DFT results

Si3GeO8 (P3m1) was studied in SCAN (remark: doubtful: it includes the strain energy of another functional's geometry), where its ΔHf equals -2.68 eV per atom. The (100) surface of B3N2As (C2/m) (5.4 Å film) was studied in LDA (remark: doubtful: it includes the strain energy of another functional's geometry), where its surface energy equals 0.36 J/m². Within PBE, Mg3ZnSi4N8 (P1) is found to have an average electron effective mass of 0.35 mₑ. The neutral Ge vacancy (VGe) (site 3 of 3) in Ge3Si11 (Cm) (56-atom cell, Ge-rich) was studied in PBEsol, where its defect formation enthalpy ΔHf equals 3.36 eV. Within PBE, ScInN2 (Amm2) is found to have a lattice parameter along the a axis of 4.610 Å, a unit-cell parameter b of 4.611 Å and a cell parameter along the c axis of 13.84 Å. Hg substituting for Tl in TlBiSe2 (R-3m) (under +2% of biaxial strain in the (0001) plane (on the ordered crystal's own axes), 1 in 7) was studied in LDA, where its computed energy gap between occupied and unoccupied states equals 0.000 eV. Within PET-OMat-S (machine-learned potential), Ta3Ge2Si4(0 0 1) surface (C222) (20.0 Å film) is found to have a surface energy of 2.07 J/m². A neutral Mg antisite on the Zn site (MgZn) in Mg2ZnO3 (I4/mmm) (under +0.75% of biaxial strain in the (001) plane, 30-atom cell) was studied in PBEsol, where its computed largest Eg near the Fermi energy equals 2.719 eV and its computed energy gap between occupied and unoccupied states equals 2.719 eV.